{"formula": "Se2V", "case": "atomically thin sheet", "xc": "rVV10", "net moment [μB per atom]": 0.27}